compound & symmetry & theory & remark & result \\
\hline
Al16C8SeS7 & I-4 & r²SCANh & - & theoretical band gap with spin-orbit coupling 2.51 eV; density 2.82 g/cm³; energy above competing phases 3 meV/atom \\
Sc$_{17}$AlMo$_{3}$O$_{36}$ & P1 & r²SCANh & - & theoretical band gap with spin-orbit coupling 3.61 eV; density 4.32 g/cm³; energy above competing phases 22 meV/atom \\
BiSc$_{31}$O$_{32}$(O$_{2}$)$_{16}$ & Cm & hybrid DFT (HSE06) & - & theoretical band gap with spin-orbit coupling 4.34 eV \\
LiSr$_{12}$Cu$_{11}$Sc$_{12}$Se$_{36}$ & Imm2 & hybrid DFT (HSE06) & - & theoretical band gap with spin-orbit coupling 1.49 eV \\
Mg$_{8}$Hg$_{7}$PbSi$_{16}$As$_{32}$ & I$\bar{4}$ & r²SCANh & - & theoretical band gap with spin-orbit coupling 0.66 eV; density 5.08 g/cm³; energy above competing phases 27 meV/atom \\
MgZn$_{15}$Ga$_{8}$O$_{16}$N$_{8}$ & P1 & B3LYP & - & theoretical band gap with spin-orbit coupling 2.93 eV; density 5.51 g/cm³; energy above competing phases 24 meV/atom \\
Mg$_{8}$Cd$_{7}$SnO$_{16}$ & P$\bar{1}$ & r²SCANh & - & theoretical band gap with spin-orbit coupling 1.67 eV; density 6.24 g/cm³; energy above competing phases 140 meV/atom \\
InAl$_{31}$Ge$_{16}$Te$_{16}$ & P2 & HSEsol & - & theoretical band gap with spin-orbit coupling 1.38 eV; density 4.09 g/cm³; energy above competing phases 2 meV/atom \\
Na24Er7SbBr48 & P-1 & hybrid DFT (HSE06) & 4f levels left out & theoretical band gap with spin-orbit coupling 3.81 eV \\
Y$_{12}$In$_{11}$SbS$_{36}$ & Pm & HSE06+D3 & - & theoretical band gap with spin-orbit coupling 2.06 eV; density 3.79 g/cm³; energy above competing phases 138 meV/atom \\
Ba$_{8}$Sr$_{8}$Ti$_{15}$GeO$_{48}$ & Imm2 & r²SCANh & - & theoretical band gap with spin-orbit coupling 3.13 eV; density 5.68 g/cm³; energy above competing phases 17 meV/atom \\
Ba15CaSn8O32 & Cm & r²SCANh & - & theoretical band gap with spin-orbit coupling 4.39 eV; density 6.53 g/cm³; energy above competing phases 18 meV/atom \\
Y$_{12}$BiIn$_{11}$S$_{36}$ & Pm & HSE06+D3 & - & theoretical band gap with spin-orbit coupling 2.43 eV; density 3.87 g/cm³; energy above competing phases 135 meV/atom \\
ordered InAs$_{0.875}$P$_{0.125}$ & F$\bar{4}$3m & HSE06+D3 & - & theoretical band gap with spin-orbit coupling 0.59 eV; density 5.67 g/cm³; energy above competing phases 3 meV/atom \\
LaY$_{7}$Ta$_{24}$N$_{48}$ & Cm & r²SCANh & - & theoretical band gap with spin-orbit coupling 1.40 eV; density 10.55 g/cm³; energy above competing phases 62 meV/atom \\
Ba$_{4}$SrSn$_{11}$O$_{16}$ & Pm & r²SCANh & - & theoretical band gap with spin-orbit coupling 2.80 eV; density 5.83 g/cm³; energy above competing phases 96 meV/atom \\
Y$_{3}$Cu$_{4}$W$_{8}$SbO$_{32}$ & C2 & hybrid DFT (HSE06) & - & theoretical band gap with spin-orbit coupling 2.29 eV; density 7.29 g/cm³; energy above competing phases 60 meV/atom \\
SrMg$_{15}$Te$_{8}$S$_{8}$ & C2 & HSEsol & - & theoretical band gap with spin-orbit coupling 3.04 eV; density 3.24 g/cm³; energy above competing phases 91 meV/atom \\
Sr7HgTi12O32 & Cm & hybrid DFT (HSE06) & - & theoretical band gap with spin-orbit coupling 4.16 eV; density 4.62 g/cm³; energy above competing phases 34 meV/atom \\
La$_{8}$InAl$_{7}$O$_{24}$ & Pm$\bar{3}$m & hybrid DFT (HSE06) & - & theoretical band gap with spin-orbit coupling 4.70 eV; density 6.69 g/cm³; energy above competing phases 52 meV/atom \\
BaMg$_{7}$Zn$_{24}$O$_{32}$ & P1 & r²SCANh & - & theoretical band gap with spin-orbit coupling 2.74 eV; density 5.16 g/cm³; energy above competing phases 48 meV/atom \\
Na$_{2}$AgAl$_{3}$(P$_{2}$S$_{6}$)$_{3}$ & C2 & hybrid DFT (HSE06) & - & theoretical band gap with spin-orbit coupling 3.15 eV \\
(SeBrF$_{5}$)(SeF$_{6}$)$_{11}$ & P1 & hybrid DFT (HSE06) & - & theoretical band gap with spin-orbit coupling 3.25 eV \\
Mg$_{15}$CdSn$_{16}$O$_{48}$ & R3 & r²SCANh & - & theoretical band gap with spin-orbit coupling 4.12 eV; density 5.78 g/cm³; energy above competing phases 16 meV/atom \\
YSc$_{15}$In$_{32}$O$_{72}$ & P3 & hybrid DFT (HSE06) & - & theoretical band gap with spin-orbit coupling 3.98 eV \\
Mg16GeC7 & Fm-3m & r²SCANh & - & theoretical band gap with spin-orbit coupling 0.62 eV; density 2.66 g/cm³; energy above competing phases 216 meV/atom \\
Mg$_{8}$Hg$_{7}$Zn$_{16}$SnS$_{32}$ & P$\bar{4}$2m & r²SCANh & - & theoretical band gap with spin-orbit coupling 1.39 eV; density 4.48 g/cm³; energy above competing phases 51 meV/atom \\
LiCu15Mo8O32 & C2 & r²SCANh & - & theoretical band gap with spin-orbit coupling 2.26 eV; density 4.52 g/cm³; energy above competing phases 62 meV/atom \\
Ca14HgZnO16 & P4/mmm & hybrid DFT (HSE06) & - & theoretical band gap with spin-orbit coupling 2.72 eV; density 4.14 g/cm³; energy above competing phases 46 meV/atom \\
In$_{7}$SbAs$_{8}$S$_{32}$ & I$\bar{4}$ & HSEsol & - & theoretical band gap with spin-orbit coupling 1.65 eV; density 3.44 g/cm³; energy above competing phases 100 meV/atom \\
Be$_{8}$Cd$_{8}$Sn$_{16}$SbP$_{31}$ & P1 & r²SCANh & - & theoretical band gap with spin-orbit coupling 1.51 eV; density 4.53 g/cm³; energy above competing phases 38 meV/atom \\
Ba$_{24}$Cr$_{7}$TeO$_{48}$ & Cm & hybrid DFT (HSE06) & - & theoretical band gap with spin-orbit coupling 1.88 eV \\